Computed values

the reaction Ir(EtCp)(cod)(g) + 81/2 H2O2(g) → Ir(s) + 15 CO2(g) + 51 H2O(g), cod: 1,5-cyclooctadiene by CCSD(T) with measured sublimation enthalpies => enthalpy change of the reaction at 298 K -133.83 eV
O_i in a-In-Ga-Zn-O (In:Ga:Zn = 2:1:3), at a site where it rests at charge 0 as a peroxide ion, with O bonded to Zn at 1.95 Å, Zn at 1.97 Å, Zn at 2.43 Å, and O bonded to Zn at 1.95 Å, In at 2.22 Å by HSE06 (relaxed in HSE06) (remark: a learned potential made the glass; not checked against measurements, and a related check on crystals missed; the RPA puts such levels lower in energy; one site in one model) => trap depth Ec − Et (0/2-) 0.74 eV
2H-MoS2 (P6_3/mmc, No. 194), vacancy on the S sublattice next to C incorporated on the S sublattice (V_S–C_S), 2H polytype, at the measured lattice, charge 0, atom: S with 3 Mo at 2.38 to 2.42 Å, 3.3 Å from the defect by r²SCAN ΔSCF (remark: such values missed their lab check, which had only other elements) => S 2p core-level shift relative to the perfect crystal 0.03 eV, initial-state term of ΔEB(S 2p) (defective minus perfect crystal) 0.05 eV, final-state term of the S 2p CLS (referenced to the defect-free bulk) -0.02 eV
a-Ga-Zn-O (cation ratio Ga:Zn = 1:5), Ga atom (with a share of the trapped electrons; neighbours O at 1.82, 1.89 and 2.00 Å; nearest metal Zn at 2.39 Å; 3.39 Å from the defect) at interstitial H (charge -1; as a hydroxyl; nearest metals Ga at 2.4 Å, Zn at 2.5 Å, Zn at 2.5 Å, Zn at 2.6 Å and Zn at 3.0 Å) by r²SCAN ΔSCF (remark: not checked against measurements; a learned potential made the glass; it may ionize in a larger cell; metals trap two of the electrons, and in HSE06 such forms are almost never as stable as charge +1; includes a lasting rearrangement of the glass; without the cell's charged background, about 0.2 eV higher per unit of positive charge) => EB(Ga 2p) − ⟨EB(Ga 2p, defect-free film)⟩ -0.61 eV
a-Si3N4 with 4.3 NH2/nm² and 4.3 NH/nm², surface N atom (bonded to 2 H and Si, and to Hf of the adsorbate; 0.1 Å above the adsorbate-free surface's top heavy atom) beside reacted HfI4 (split into HfI3 (on N) and I (on Si)), at a coverage of 0.86/nm² by PBEsol ΔSCF on r²SCAN+rVV10 geometries (remark: its lab check passed, but had no case like this; one small patch, and a learned potential made the glass; the surface is metastable, as it has a lower form; other products may be lower) => N 1s binding energy (referenced to the vacuum level of the adsorbate-free surface, calibrated to one measured line) 403.08 eV, ΔBE(N 1s) vs. the substrate peak 1.91 eV
hexagonal La2O3 (P-3m1, No. 164), vacancy on the O sublattice (V_O), charge -1, spin 1/2, on the O site with 6 La at a mean 2.73 Å, about C3v symmetry, nucleus: La with 6 O at 2.37 to 2.85 Å, 3.72 Å from the atom with the most spin, mean of 3 alike by DFT-HSE06 (remark: hardly checked against measurements for such a metal; this charge is never the stable one; the defect's images may have set the spin's place; the orbital term is left out, and may be large; the isotropic part lacks core polarization) => isotropic hyperfine constant a_iso of ¹³⁹La 13.0 MHz, anisotropic ¹³⁹La hyperfine coupling constant b (A∥ = a + 2b) 6.00 MHz
gaseous MnMe, name: methylmanganese by ωB97X-D3(BJ) (remark: a ground state's spin is unsure) => zero-point energy 0.914 eV, lowest harmonic vibrational wavenumber 435 cm⁻¹, largest harmonic wavenumber 3098 cm⁻¹
dangling bond on a Si atom with two Si-Ge bonds and one Si-Si bond near the interface of a HfO2/SiO2 gate stack on Si0.75Ge0.25(001) pseudomorphically strained to Si, 0.6 Å into the Si0.75Ge0.25 from interface 4, the lower (001) face of Si0.75Ge0.25 against SiO2, total charge +1, reaction: Si-H + H in a bond of the channel → bare Si + H2 by HISS (remark: one path at one site in one model; an end point may not be fully relaxed; the same calculation in HSE06 missed its lab check) => forward activation energy 0.88 eV